{"formula": "LaGa6", "sg": "P4/nbm", "case": "(100) surface", "xc": "DFT-r2SCAN", "work function [eV]": 3.87}
{"formula": "orthorhombic Lu6Co2In", "sg": "Immm, no. 71", "xc": "DFT-r2SCAN", "volume [Å³ per atom]": 23.2}
{"formula": "ZrSiO4", "sg": "I41/amd", "case": "interstitial F", "xc": "DFT-r2SCAN", "binding energy of one added F atom [eV]": -1.22, "volume that one added F atom takes up [Å³]": 3.5, "change of the cell's net moment with one F atom added [μB]": 1}
{"formula": "tetragonal Co4Ga3Ge", "sg": "P4/mmm, no. 123", "case": "(001)-oriented surface", "xc": "RPBE", "remark": "on (001), next to Co", "energy of H2's fragments side by side in RPBE [eV]": 0.45}
{"formula": "La2NiSn4", "sg": "Amm2", "case": "(113) surface, no spin", "xc": "DFT-r2SCAN", "surface energy [J/m²]": 0.84}
{"formula": "tetragonal AgHg2GaS4", "sg": "I-42m, no. 121", "xc": "DFT-r2SCAN", "density [g/cm³]": 6.19, "energy above competing phases [meV/atom]": 19, "cohesive energy [eV/atom]": 2.71}
{"formula": "trigonal CaCd2As2", "sg": "P-3m1, no. 164", "xc": "DFT-r2SCAN", "bulk modulus [GPa]": 55}
{"formula": "tetragonal MnGaSn", "sg": "I4/mmm, no. 139", "xc": "DFT-r2SCAN", "volume [Å³ per atom]": 18.9}